First-principles data

Q: What does r²SCAN ΔSCF on r²SCAN+rVV10 geometries give for an O atom (in CO; bonded to C) of reacted Mo(CO)6 (split into C5MoO5 (on Ir and O) and CO (on Ir)) on Ir(111) with a quarter monolayer of O adsorbed at fcc hollows in a (2×2) pattern (at a coverage of 0.98/nm²) (remark: not checked against measurements; other products may be lower)?
A: The core-level O 1s binding-energy shift (relative to O bonded to C in gaseous hexacarbonylmolybdenum, after adding the adsorbate-free surface's work function) is -3.84 eV, the initial-state part of the O 1s shift (relative to O bonded to C in gaseous hexacarbonylmolybdenum, after adding the adsorbate-free surface's work function) is -1.05 eV and the final-state (screening) part of the O 1s shift (relative to O bonded to C in gaseous hexacarbonylmolybdenum, after adding the adsorbate-free surface's work function) is -2.79 eV.

Task: estimate the LAK ΔSCF on r²SCAN geometries result for an O atom (neighbours Ga at 1.88 Å (which has 5 O), Ga at 1.89 Å (5 O), Ga at 1.91 Å (5 O)) in amorphous Ga2O3 (defect-free, quenched sample 4) (remark: not checked against measurements; a learned potential made the glass).
Answer: core-level O 1s binding-energy shift (relative to its element's mean in the defect-free film) 0.08 eV

Q: What does LAK ΔSCF on r²SCAN geometries give for an O atom (of a hydroxyl; neighbours Zn at 2.05 Å (which has 5 O), In at 2.16 Å (6 O), In at 2.63 Å (6 O); H at 0.975 Å; 0.97 Å from the defect) at interstitial H (charge +1; as a hydroxyl; nearest metals Zn at 2.4 Å, Ga at 2.5 Å, In at 2.6 Å, In at 2.9 Å and Ga at 3.0 Å) in amorphous multicomponent oxide with In, Ga and Zn cations in a mole ratio of 3:2:1 (remark: a learned potential made the glass; without the cell's charged background, about 0.2 eV higher per unit of positive charge)?
A: The core-level O 1s binding-energy shift (relative to its element's mean in the defect-free film) is 1.35 eV.

Task: estimate the HSE06 ΔSCF on r²SCAN geometries result for a fluorine-on-oxygen substitution complexed with the hydrogen interstitial in zircon-type HfSiO4 (charge 0, atom: O with 1 Si at 1.65 Å and 2 Hf at 2.09 to 2.15 Å, 2.2 Å from the defect) (remark: such values missed their lab check).
Answer: core-level O 1s binding-energy shift (relative to the perfect crystal) -0.51 eV

Q: What does LAK ΔSCF on r²SCAN geometries give for an O atom (neighbours Ga at 1.88 Å (which has 4 O), Zn at 2.03 Å (4 O), Zn at 2.04 Å (4 O), Zn at 2.08 Å (3 O); 2.91 Å from the defect) at interstitial H (charge -1; as H on metal; nearest metals Zn at 1.7 Å, Zn at 1.7 Å, Zn at 2.9 Å, Ga at 3.0 Å and Zn at 3.3 Å) in amorphous multicomponent oxide with In, Ga and Zn cations in a mole ratio of 1:3:6 (remark: not checked against measurements; a learned potential made the glass; usually not the lowest form at this charge; includes a lasting rearrangement of the glass; without the cell's charged background, about 0.2 eV higher per unit of positive charge)?
A: The core-level O 1s binding-energy shift (relative to its element's mean in the defect-free film) is 0.75 eV.

Task: estimate the HSE06 ΔSCF on r²SCAN geometries result for a hydroxyl's O at interstitial H (charge -1; with two electrons trapped on metals) in amorphous ternary oxide containing gallium and zinc in a mole ratio of 1 to 1 (remark: a learned potential made the glass; without the cell's charged background, about 0.2 eV higher per unit of positive charge; some sites may ionize in a larger cell; most sites include a lasting rearrangement of the glass; most sites are probably less stable than at charge +1).
Answer: core-level O 1s binding-energy shift (relative to its element's mean in the defect-free film, mean over 8 sites) 0.87 eV, core-level O 1s binding-energy shift (relative to its element's mean in the defect-free film, lowest of 8 sites) 0.38 eV and core-level O 1s binding-energy shift (relative to its element's mean in the defect-free film, highest of 8 sites) 1.21 eV

Task: estimate the r²SCAN ΔSCF result for an yttrium-on-aluminum substitution in alpha-Al2O3 (charge 0, atom: O with 3 Al at 1.81 to 1.95 Å and 1 Y at 2.06 Å, 2.1 Å from the defect) (remark: such values missed their lab check).
Answer: core-level O 1s binding-energy shift (relative to the perfect crystal) -0.30 eV, initial-state part of the O 1s shift (relative to the perfect crystal) -0.28 eV and final-state (screening) part of the O 1s shift (relative to the perfect crystal) -0.02 eV

Task: estimate the RPBE ΔSCF on r²SCAN+rVV10 geometries result for an O atom (in CO; bonded to C) of reacted Mo(CO)6 (split into C5MoO5 (on Mo and O) and CO (on Mo)) on Mo(110), with half a layer of O in threefold hollows (2×1) (coverage 0.89 per nm²) (remark: not checked against measurements; other products may be lower).
Answer: core-level O 1s binding-energy shift (relative to O bonded to C in gaseous hexacarbonylmolybdenum, after adding the adsorbate-free surface's work function) -3.31 eV

Task: estimate the r²SCAN ΔSCF result for an O atom (neighbours Ga at 1.88 Å (which has 4 O), In at 2.09 Å (6 O), In at 2.16 Å (5 O); 2.43 Å from the defect) at interstitial H (charge -1; as H on metal; nearest metals Ga at 1.6 Å, Ga at 2.4 Å, In at 2.4 Å, Zn at 2.5 Å and Zn at 3.2 Å) in amorphous In-Ga-Zn oxide (In:Ga:Zn = 1:1:2) (remark: not checked against measurements; a learned potential made the glass; usually not the lowest form at this charge; without the cell's charged background, about 0.2 eV higher per unit of positive charge).
Answer: core-level O 1s binding-energy shift (relative to its element's mean in the defect-free film) -0.64 eV

Task: estimate the HSE06 ΔSCF on r²SCAN+rVV10 geometries result for an O atom (bonded to C, and to Ga of the surface; accepting an H bond from O) of intact adsorbed acetylacetone (enol) on bare GaAs(110) (coverage 0.74 per nm²) (remark: not checked against measurements; less sure, as electrons probably drifted into a level that the hole pulls down).
Answer: core-level O 1s binding-energy shift (relative to O bonded to C in gaseous Hacac) 0.28 eV

Q: What does r²SCAN ΔSCF give for an O atom (neighbours Ga at 1.84 Å (which has 4 O), Zn at 1.93 Å (4 O), Zn at 2.05 Å (4 O); 2.95 Å from the defect) at an O vacancy (charge 0; the missing O was bonded to 1 Ga and 3 Zn; nearest metals Zn at 1.7 Å, Zn at 1.8 Å, Ga at 1.8 Å, Zn at 2.6 Å and In at 3.4 Å) in amorphous InGaZnO4 (remark: not checked against measurements; a learned potential made the glass)?
A: The core-level O 1s binding-energy shift (relative to its element's mean in the defect-free film) is -0.22 eV.

Task: estimate the HSE06 ΔSCF on r²SCAN geometries result for an O atom (neighbours In at 2.09 Å (which has 5 O), In at 2.13 Å (6 O), In at 2.27 Å (6 O), Zn at 2.30 Å (5 O)) in amorphous ternary oxide containing indium and zinc in a mole ratio of 1 to 2 (defect-free quenched configuration #2) (remark: not checked against measurements; a learned potential made the glass).
Answer: core-level O 1s binding-energy shift (relative to its element's mean in the defect-free film) 0.00 eV

Task: estimate the r²SCAN ΔSCF on r²SCAN+rVV10 geometries result for an O atom (in C3H5O2; bonded to C, and to Si of the surface) of reacted EtCOOH (split into C3H5O2 (on Si) and H (on O)) on amorphous SiO2 after drying, with 1.4 free OH/nm² and exposed, strained Si centers (at a coverage of 0.69/nm²) (remark: not checked against measurements; one small patch, and a learned potential made the glass; the surface is metastable, as it has a lower form; other products may be lower).
Answer: core-level O 1s binding-energy shift (relative to O bonded to C in gaseous EtCOOH) 1.02 eV, initial-state part of the O 1s shift (relative to O bonded to C in gaseous EtCOOH) 2.01 eV and final-state (screening) part of the O 1s shift (relative to O bonded to C in gaseous EtCOOH) -0.99 eV

Q: What does r²SCAN ΔSCF on r²SCAN+rVV10 geometries give for an O atom (bonded to H and C, and to Ta of the surface; donating an H bond to O) of intact adsorbed acetylacetone (enol) on clean, distorted cubic TaN(100) surface (at a coverage of 0.65/nm²) (remark: not checked against measurements; the thin slab distorts; the surface is metastable, as it has a lower form; the slab is probably too thin, so it may be 0.4 eV off; at best metastable, as a reacted form is lower)?
A: The core-level O 1s binding-energy shift (relative to O bonded to H and C in gaseous Hacac, after adding the adsorbate-free surface's work function) is -2.26 eV, the initial-state part of the O 1s shift (relative to O bonded to H and C in gaseous Hacac, after adding the adsorbate-free surface's work function) is 0.21 eV and the final-state (screening) part of the O 1s shift (relative to O bonded to H and C in gaseous Hacac, after adding the adsorbate-free surface's work function) is -2.47 eV.

Q: What does HSE06 ΔSCF on r²SCAN+rVV10 geometries give for an O atom (in ClMoO2; bonded to Mo, and to In of the surface; one of 2 alike) of the adsorbed product of the step MoO2Cl2 → MoO2Cl* + Cl* on clean bixbyite In2O3(111) surface (at a coverage of 0.56/nm²) (remark: not checked against measurements; the product may have lower forms)?
A: The core-level O 1s binding-energy shift (relative to O bonded to Mo in gaseous MoO2Cl2) is -1.91 eV.

Task: estimate the HSE06 ΔSCF on r²SCAN geometries result for an O atom (of a hydroxyl; neighbours Zn at 1.93 Å (which has 4 O), In at 2.13 Å (6 O), In at 2.29 Å (5 O); H at 1.044 Å; 1.04 Å from the defect) at interstitial H (charge -1; as a hydroxyl; nearest metals Zn at 2.3 Å, Ga at 2.4 Å, Ga at 2.4 Å, In at 2.8 Å and In at 2.9 Å) in amorphous In-Ga-Zn oxide (In:Ga:Zn = 2:2:1) (remark: a learned potential made the glass; it may ionize in a larger cell; metals trap two of the electrons, and in HSE06 such forms are almost never as stable as charge +1; without the cell's charged background, about 0.2 eV higher per unit of positive charge).
Answer: core-level O 1s binding-energy shift (relative to its element's mean in the defect-free film) 0.01 eV

Q: What does LAK ΔSCF on r²SCAN geometries give for an O atom (bonded to 1 Al at 1.77 Å and 1 W at 1.89 Å with an angle of 150°; 2.3 Å into the amorphous Al2O3 from the electrode's outer plane) in a stack of amorphous Al2O3 MIM capacitor with W(110) electrodes (remark: atoms' shifts narrowly missed their lab check; one small model of the interface; the stack has a lower, rebuilt form; the shift's zero is unsure by a few tenths of an eV)?
A: The core-level O 1s binding-energy shift (relative to the mean line 3 to 5.5 Å from the metal in the amorphous Al2O3) is -1.35 eV.

Q: What does HSE06 ΔSCF give for an O atom (bonded to 2 Si at 1.63 Å with an angle of 135°; 2.9 Å into the amorphous SiO2 from the Si/SiO2 interface at the channel's upper face) in a stack of HfO2/SiO2/(001) Si heterostructure (remark: atoms' shifts narrowly missed their lab check; one small model of the interface)?
A: The core-level O 1s binding-energy shift (relative to the mean line inside the amorphous SiO2 on the channel's upper face) is 0.02 eV.

Q: What does LAK ΔSCF on r²SCAN geometries give for an O atom (neighbours Ga at 1.86 Å (which has 4 O), Ga at 1.98 Å (5 O), In at 2.19 Å (6 O)) in amorphous multicomponent oxide with In, Ga and Zn cations in a mole ratio of 2:1:1 (defect-free quenched configuration #6) (remark: not checked against measurements; a learned potential made the glass)?
A: The core-level O 1s binding-energy shift (relative to its element's mean in the defect-free film) is 0.17 eV.

Q: What does HSE06 ΔSCF give for an O atom (bonded to 1 Ga at 1.85 Å and 2 Zn at 1.90 to 1.95 Å; 4.6 Å from the defect's centre; 1.7 Å into the amorphous InGaZnO4 from the interface) at an O vacancy with added N (charge -1; 2.5 Å into the amorphous InGaZnO4 from the interface) in a stack of amorphous InGaZnO4 capped with amorphous Al2O3 (remark: atoms' shifts narrowly missed their lab check; one small model of the interface; includes a wider rearrangement of the stack)?
A: The core-level O 1s binding-energy shift (relative to the same atom without the defect) is -0.34 eV.

Task: estimate the r²SCAN ΔSCF result for an O atom (neighbours Ga at 1.87 Å (which has 4 O), Ga at 1.89 Å (5 O), In at 2.02 Å (5 O)) in amorphous ternary oxide containing indium and gallium in a mole ratio of 1 to 1 (defect-free quenched configuration #3) (remark: not checked against measurements; a learned potential made the glass).
Answer: core-level O 1s binding-energy shift (relative to its element's mean in the defect-free film) 0.07 eV

Task: estimate the PBEsol ΔSCF on r²SCAN geometries result for a substitutional selenium atom complexed with the oxygen interstitial in diamond cubic Si (charge +2, atom: O with 2 Si at 1.60 to 1.64 Å, part of the defect) (remark: such values missed their lab check; one k-point can split like atoms by about 0.3 eV).
Answer: core-level O 1s binding-energy shift (relative to interstitial O at charge 0) 0.91 eV

Q: What does LAK ΔSCF on r²SCAN geometries give for an O atom (neighbours In at 2.07 Å (which has 5 O), In at 2.09 Å (6 O), In at 2.20 Å (6 O); 3.6 Å from the defect) at an O vacancy (charge 0; the missing O was bonded to 2 In, 1 Ga and 1 Zn; nearest metals In at 1.6 Å, In at 2.0 Å, Zn at 2.5 Å, Ga at 2.8 Å and Zn at 3.6 Å) in amorphous multicomponent oxide with In, Ga and Zn cations in a mole ratio of 5:1:3 (remark: not checked against measurements; a learned potential made the glass)?
A: The core-level O 1s binding-energy shift (relative to its element's mean in the defect-free film) is -0.38 eV.

Task: estimate the HSE06 ΔSCF result for an O atom (bonded to 3 Al at 1.76 to 1.88 Å; 3.8 Å into the amorphous Al2O3 from the SiO2/Al2O3 interface nearest the channel's lower face) in a stack of Al2O3/SiO2/(001) Si heterostructure (remark: atoms' shifts narrowly missed their lab check; one small model of the interface; includes this model's interface dipole).
Answer: core-level O 1s binding-energy shift (relative to the mean line inside the amorphous SiO2 on the channel's upper face) -0.99 eV